Simulation summary

Q: What does DSH give for BeP2 (beryllium phosphide) (P2_1/c, #14) (+1% biaxial strain in the (010) plane)?
A: The computed band gap is 1.85 eV.

Task: estimate the GGA-PBEsol result for CaFeOS (P21) (on the lattice of CaFeOSe).
Answer: magnetic moment 0.00 μB/atom

Task: estimate the PET-OMat-S (machine-learned potential) result for AcLaTl2Te3Se (C2/m, #12) (Cm order with 42% unlike pairs).
Answer: bulk modulus 25 GPa

Q: What does r2SCAN meta-GGA give for Be8CoIrAl2 intermetallic (P-4m2, #115) (at 1.5 GPa)?
A: The onset of strong absorption (10 per μm) is 1.094 eV, the reflectance at 589 nm is 48.18 %, the refractive index at 589 nm is 4.758, the extinction coefficient at 589 nm is 1.891, the refractive index at 193 nm is 2.083 and the extinction coefficient at 193 nm is 2.600.

Task: estimate the GGA-PBEsol result for Rh3Co4Ti intermetallic (Pmm2, #25) (on the lattice of Rh3Co4Ni).
Answer: magnetic moment 0.52 μB/atom

Task: estimate the MACE-MPA-0 (machine-learned potential) result for Ca2CoOsO6 (calcium cobalt osmium oxide) (I4/m, #87).
Answer: lowest optical phonon at the zone centre (negative if imaginary) -132.9 cm⁻¹

Q: What does r2SCAN meta-GGA give for TiW2NiSi4 (titanium tungsten nickel silicide) (Pm, #6)?
A: The density of states within about 0.2 eV of the Fermi level is 0.611 states/eV per atom.

Q: What does GGA-PBEsol give for Hg2Cd3Se3Te2 (R3m, #160)?
A: The formation energy is -0.34 eV/atom.

Task: estimate the r2SCAN meta-GGA result for HfTiRhCu3 intermetallic (P4mm, #99).
Answer: formation energy -0.35 eV/atom

Q: What does WC give for SrPdP6 (C2/m)?
A: The volume is 20.6 Å³/atom.

Q: What does HSE06 hybrid DFT give for NaCdCl3 (sodium cadmium chloride) (R-3, #148) (on the lattice of NaCdBr3)?
A: The electron effective mass is 0.42 m_e.

Task: estimate the r2SCAN meta-GGA result for ordered Cd0.5Zn0.5Te (Aem2, #39).
Answer: volume 31.7 Å³/atom

Q: What does rVV10 give for C2H4Sb4 (P2_1/c, #14) (-2% biaxial strain in the (010) plane)?
A: The volume is 18.1 Å³/atom.

Q: What does HISS give for FeSnPb intermetallic (Ima2, #46) (spins ferromagnetic)?
A: The density of states within about 0.4 eV of the Fermi level is 0.361 states/eV per atom, the spin polarisation near the Fermi level is -11.97 % and the largest spin moment on one atom is 3.086 μB.

Task: estimate the HSE06+D3(BJ) result for TaW3Se8 (tantalum tungsten selenide) (P-6m2, #187) (+2% uniaxial strain along [11-20], other dimensions held).
Answer: density of states within about 0.4 eV of the Fermi level 0.150 states/eV per atom

Task: estimate the PET-OMat-S (machine-learned potential) result for NiO2F (C222_1, #20).
Answer: bulk modulus 66 GPa

Task: estimate the GGA-PBEsol result for BiO2 (bismuth oxide) (C2/c, #15) (+3% biaxial strain in the (100) plane, other dimensions held) (remark: doubtful: two programs disagree under PBEsol).
Answer: energy relative to the unstrained cell 15.32 meV/atom

Q: What does HSE12s give for CaPdSi (calcium palladium silicide) (P2_1/c, #14)?
A: The computed band gap is 0.00 eV.

Q: What does HSE06 hybrid DFT give for SC16 GaAs (+2% uniaxial strain along [110], other dimensions held)?
A: The computed band gap is 0.00 eV.
As measured, unstrained GaAs (F-43m) has a band gap of 1.43 eV (bulk).

Task: estimate the PET-MAD-S 1.6 (machine-learned potential) result for CsTcF6 (cesium technetium fluoride) (R-3m, #166).
Answer: formation energy -2.49 eV/atom

Q: What does GGA-PBEsol give for ordered MgSb0.5As1.5 (Cmc2_1, #36) (at 0.5 GPa)?
A: The hole mass (harmonic mean over directions) is 0.264 m_e.

Q: What does rVV10 give for ordered Ga0.875Al0.125S (P3m1, #156) (-1% biaxial strain in the (0001) plane)?
A: The electron effective mass is 0.53 m_e.

Task: estimate the r2SCAN+rVV10 result for Mo2Re2S3Te5 (P3m1, #156) (at 2 GPa).
Answer: change in volume -4.590 %

Q: What does r2SCAN0 give for Ag2CdSiSe3Te (Cm) (at 1.5 GPa)?
A: The computed band gap is 2.13 eV.

Q: What does r2SCAN meta-GGA give for CuGeSe2 (R-3m, #166) (on the lattice of SnGeSe2)?
A: The computed band gap is 0.00 eV.

Task: estimate the r2SCAN meta-GGA result for alpha-CdP2 (at 2 GPa).
Answer: electron effective mass 0.49 m_e

Q: What does GGA-PBEsol give for AlAsO4 (P1, #1)?
A: The energy relative to the C2221 order is 153.3 meV/atom.

Task: estimate the PET-MAD-S 1.6 (machine-learned potential) result for In4Ga2P5As (P3m1, #156) (remark: without LO-TO splitting).
Answer: highest zone-center phonon 368 cm-1

Q: What does GGA-PBEsol give for TiNb5B3 (titanium niobium boride) (R3, #146)?
A: The volume is 14.2 Å³/atom.

Q: What does GGA-PBEsol give for KAsF4 (Pmn21) (remark: doubtful)?
A: The hole mass (harmonic mean over directions) is 6.149 m_e.

Task: estimate the r2SCAN meta-GGA result for La3Ru2Zn4 (C2/m).
Answer: volume 22.1 Å³/atom

Q: What does optB86b-vdW give for MnPd5Bi intermetallic (P4/mmm, #123) (spins parallel)?
A: The volume is 17.2 Å³/atom.